Compound; Symmetry; System; Theory; Remark; Surface formation energy [J m-2]
δ′-NbN; P63/mmc, no. 194; (10-10) slab, 12.8 Å film; DFT-LDA; doubtful: it includes the strain energy of another functional's geometry; 2.8